Q: What does r2SCAN+rVV10 give for S adsorbed on clean Ni(111), coverage 14.4 nm⁻² (surface area of 0.62 nm² per cell) (remark: a rebuilt layer, which a real surface needn't reach; from a provisional projection)?
A: The initial (pre-modification) average ICOHP of the surviving Ni–Ni back bonds of a lifted surface Ni that gains 3 S from the added atoms is -1.15 eV and the mean ICOHP of unbroken backbonds to Ni after surface modification (lifted surface Ni bound to 3 of the added S atoms) is -0.58 eV.